DFT results

ZrMoSe₃Te (P3m1) (ε_biax = +0.5% in the (0001) plane) was studied in r2SCAN+rVV10, where its electronic density of states near the Fermi level (within about 0.2 eV) equals 0.320 states/eV per atom, its strain energy per atom equals 0.345 meV atom⁻¹ and its average in-plane normal stress (+ tensile, − compressive) equals 0.495 GPa. Within DFT (LDA), Ti₃Sn (Cmcm) is found to have an electronic density of states near the Fermi level (within about 0.2 eV) of 0.987 states/eV per atom.